clean Ge(001)-(2×1) under −3.0% biaxial strain, reaction AsH3(g) → AsH2* + H* (dissociative adsorption) at the two atoms of one dimer (bare Ge and bare Ge), 2.41 nm² cell by r²SCAN+rVV10 => TS distance between the As and Ge atoms that become bonded 2.47 angstrom, TS distance between the H and Ge atoms that become bonded 2.00 angstrom, R(As-H) in the transition-state geometry, bond broken 1.71 angstrom, lower bound on the imaginary vibrational wavenumber of the transition state 855 cm⁻¹